First-principles data

orthorhombic Pd3Sn (No. 59) / DFT (r2SCAN) (remark: without LO-TO splitting) / highest phonon wavenumber at q = 0 (without LO–TO splitting) 202 cm⁻¹
GaAlB2N4 (R3m), at 9 GPa / DFT-PBEsol (remark: without LO-TO splitting) / highest phonon wavenumber at q = 0 (without LO–TO splitting) 1180 cm⁻¹